Formula, System, Theory, On-site force constant of Cr (softest direction) [eV/Å²], On-site force constant of Cr (intermediate direction) [eV/Å²], On-site force constant of Cr (stiffest direction) [eV/Å²]
beta-SiC, "chromium substituting for silicon, charge +1, 1 unpaired electron", r2SCAN meta-GGA, 22.4, 22.4, 29.9